Compound, System, Functional, Vertical ionization potential [eV]
gaseous CuCl2, name: copper dichloride, r²SCAN-D4//ωB97X-D3(BJ), 10.62